r2SCAN meta-GGA predicts that Mg2Au6ZnAl (P-1) has a states at Fermi level with spin-orbit coupling of 0.27 per eV per atom. r2SCAN meta-GGA gives Ba2NiIrZn6 (R-3m) a states at Fermi level with spin-orbit coupling of 0.25 per eV per atom.